Calculated properties

Within r2SCAN+rVV10, a surface Zn atom (bonded to 3 O, and to O of the adsorbate; 2.7 Å below the adsorbate-free surface's top heavy atom) beside intact adsorbed H2O2 on bare amorphous InGaZnO4 (coverage 0.86 per nm²) (remark: one small patch, and a learned potential made the glass; at best metastable, as a reacted form is lower) is found to have a d_min(Zn–O) of 1.93 angstrom, a longest Zn–O bond of 1.96 angstrom and a d(Zn–O_ads) of 2.10 angstrom.

A surface Zn atom (bonded to 3 O, and to O of the adsorbate; 1.2 Å below the adsorbate-free surface's top heavy atom) beside reacted EtOH (split into C2H5O (on Zn) and H (on O)) on hydroxyl-terminated wurtzite ZnO(0001) with bridging OH at a surface density of 5.6 nm⁻² (adsorbed at an areal density of 0.92/nm²) was studied in r2SCAN+rVV10 (remark: the slab has an unscreened polarization field; other products may be lower), where its d_min(Zn–O) equals 1.98 angstrom, its longest Zn–O bond equals 2.03 angstrom and its d(Zn–O_ads) equals 1.96 angstrom.